## GaZn₂AgTe₄ (Cm, no. 8)
HSE results
calculated least direct gap: 0.60 eV

## AlCdCuTe₃ (Cm, no. 8)
strained cells' levels (r2SCAN, without spin-orbit coupling) results
electrons' deformation potential: 5.4 eV

## Sc₅SbTe₄ (I4/m, no. 87)
vdW-DF3-opt2 results
density: 5.70 g/cm³
energy above competing phases: 49 meV/atom
states at Fermi level: 0.71 per eV per atom

## Ga₃Pd₅ (Pbam, no. 55)
r²SCAN results
shear modulus: 41 GPa
Young's modulus: 113 GPa

## GaCuSr₂O₃S (P4/nmm, no. 129)
r2SCAN+rVV10 results
energy of formation: -2.3 eV per atom

## YScSe3 (Cmcm)
r2SCAN+rVV10 results
shear modulus: 35 GPa
Young's modulus: 90 GPa

## Bi₂S₃O₁₂ (C2/c, no. 15)
r2SCAN, at 300 K with vibrations results
volume at 300 K with vibrations by r2SCAN: 14.51 Å³ per atom

## Bi₂Sr₄O (I4mm, no. 107)
r²SCAN results
shear modulus: 26 GPa
Young's modulus: 64 GPa